| Formula | Space group | Theory | Electron mass (in the ab plane) [m_e] | Electron mass (along c) [m_e] |
|---|---|---|---|---|
| Co1 Cr1 Mn1 O4 | P4_122, #91 | r2SCAN+U | 1.5 | 3.3 |
| Bi1 O1 Se2 Y1 | P4/nmm, #129 | r2SCAN+rVV10 | 0.14 | 2.8 |